Computed values

## rhombohedral Ga1 In1 S3 (11-20) (R3c, no. 161), slab thickness = 6.4 Å
HSE06@PBE results
ionization potential (IP): 6.86 eV

## trigonal In3 Ni1 Pd1 (P3m1, no. 156)
PET-OMat-S (machine-learned potential) results
ΔH_f: -0.30 eV per atom

## In4NPAs2 (Cm)
PET-OMat-S (machine-learned potential) results
compression modulus: 60 GPa

## cubic magnesium oxide (Fm-3m, no. 225)
revPBE+D3(BJ) results
calculated largest eigenvalue gap in the neighborhood of the Fermi level: 4.591 eV
calculated electronic gap between occupied and empty levels: 4.591 eV
lab value: band gap = 7.7 eV (direct, optical)

## indium, (0001)-oriented slab, thickness ~14 Å, Cu replacing the outermost In atoms
GGA-PBE results
work function Φ: 4.08 eV

## trigonal Ag1 Cu2 (10-10) (P-3m1, no. 164), slab thickness = 9.3 Å
GGA-PBEsol results
surface energy σ: 1.33 J m-2

## rhombohedral In1 Sb1 Te3 (R3m, no. 160), 2D form, 2 ML
PBE+D4 results
remark: doubtful
density of states N(E) averaged over approximately E_F ± 0.2 eV: 0.120 states/eV per atom

## monoclinic Cr1 Mo7 N8 (Cm, no. 8), O dopant on a N site (site 5 of 6), site fraction 1/16
GGA-PBE results
ΔE_sub: -1.38 eV